We ran DD-PBE0 on HSE06 geometries on Hf(Al) in alpha-alumina (charge 0, spin 1/2, about C3 symmetry) and found that its net unpaired spin on all aluminum atoms combined is 0.04 electrons, its net unpaired spin on all hafnium atoms combined is 0.63 electrons and its net unpaired spin on all oxygen atoms combined is 0.33 electrons.

We ran DD-PBE0 on HSE06 geometries on N(Al) in wurtzite aluminum nitride (charge -3, spin 1/2, about C1 symmetry) and found that its net unpaired spin on all aluminum atoms combined is 0.07 electrons and its net unpaired spin on all nitrogen atoms combined is 0.93 electrons.